Simulation summary

[PET-OMAD-S (machine-learned potential)] RbAgTe in P-6m2: atomic volume = 33.7 Å3/atom